Calculated properties

We ran DFT (r2SCAN) on cubic Au$_2$PdSn (space group F-43m, No. 216) and found that its CIELAB lightness L* is 77, its CIE a* is -3, its b* (CIELAB color) is -1 and its C* (CIELAB color) is 3.